{"compound": "tetragonal NbSi4C5", "space_group": "I-4m2", "system": "neutral carbon vacancy (V_C) (site 3 of 3), 50-atom supercell", "method": "r²SCAN+D3(BJ)-ATM", "density of states within about 0.4 eV of the Fermi energy [states/eV per atom]": 0.188}
{"compound": "Pd4Mg3Al", "space_group": "Im-3m", "method": "DFT-HSE06", "density of states within about 0.4 eV of the Fermi energy [states/eV per atom]": 0.300}
{"compound": "rhombohedral V9W4", "space_group": "R-3m", "system": "neutral vanadium vacancy (Vac_V) (6-fold site), 52-atom supercell", "method": "DFT-HSE06", "density of states within about 0.4 eV of the Fermi energy [states/eV per atom]": 0.551}
{"compound": "monoclinic In4Al2N3P3", "space_group": "Cm", "system": "selenium at the phosphorus position (Se_P) (next to 2 Al and 2 In), 1 of 9 replaced", "method": "DFT-PBEsol", "density of states within about 0.4 eV of the Fermi energy [states/eV per atom]": 0.088}
{"compound": "cubic Fe3Ir", "space_group": "Fm-3m", "method": "mBEEF", "density of states within about 0.4 eV of the Fermi energy [states/eV per atom]": 0.561, "spin polarisation near the Fermi level [%]": -19.78, "maximum local spin moment [μB]": 3.005}
{"compound": "hexagonal Ti5Ge3", "space_group": "P6_3/mcm", "system": "tungsten at the titanium position (W_Ti) (8-fold site), 1 of 20 replaced", "method": "DFT-HSE06", "density of states within about 0.4 eV of the Fermi energy [states/eV per atom]": 0.441}
{"compound": "orthorhombic TiMoSi", "space_group": "Pnma", "system": "neutral nitrogen interstitial (N_i), 24-atom supercell", "method": "DFT-HSE06", "density of states within about 0.4 eV of the Fermi energy [states/eV per atom]": 0.393}
{"compound": "cubic ZrRu2Sn", "space_group": "Fm-3m", "system": "neutral tin vacancy (V_Sn), 32-atom supercell", "method": "DFT (LDA)", "density of states within about 0.4 eV of the Fermi energy [states/eV per atom]": 0.658}
{"compound": "tetragonal Mg4IrCu3", "space_group": "P4/mmm", "system": "neutral iridium vacancy (V_Ir), 32-atom supercell", "method": "BLYP", "density of states within about 0.4 eV of the Fermi energy [states/eV per atom]": 0.349}
{"compound": "tetragonal La2Pt3InGe4", "space_group": "P-4m2", "method": "DFT-PBEsol", "density of states within about 0.4 eV of the Fermi energy [states/eV per atom]": 0.334}
{"compound": "trigonal V3CoNi2Si3", "space_group": "P3m1", "method": "DFT (LDA)", "density of states within about 0.4 eV of the Fermi energy [states/eV per atom]": 0.868}
{"compound": "orthorhombic Zr4RuN2", "space_group": "Cmcm", "system": "scandium at the zirconium position (Sc_Zr) (next to 2 N and 2 Ru), 1 of 16 replaced", "method": "BEEF-vdW", "density of states within about 0.4 eV of the Fermi energy [states/eV per atom]": 0.519}
{"compound": "tetragonal AgCu6", "space_group": "I4/mmm", "system": "zinc at the silver position (Zn_Ag), 1 of 5 replaced", "method": "DFT-r2SCAN", "density of states within about 0.4 eV of the Fermi energy [states/eV per atom]": 0.279}
{"compound": "orthorhombic ZrCoGa2", "space_group": "Cmcm", "method": "HISS", "density of states within about 0.4 eV of the Fermi energy [states/eV per atom]": 0.405}
{"compound": "monoclinic WAs2", "space_group": "C2/m", "system": "gallium at the tungsten position (Ga_W), 1 of 12 replaced", "method": "DFT-PBEsol", "density of states within about 0.4 eV of the Fermi energy [states/eV per atom]": 0.413}
{"compound": "orthorhombic WMo2Ru5", "space_group": "Fmm2", "system": "neutral antisite ruthenium on the molybdenum sublattice (Ru_Mo), 32-atom supercell", "method": "rev-vdW-DF2", "density of states within about 0.4 eV of the Fermi energy [states/eV per atom]": 0.839}